Calculated properties

- ordered Mg0.375Hg0.125Zn0.5Te (P3m1): SevenNet-l3i5 (machine-learned potential) formation enthalpy -0.57 eV/atom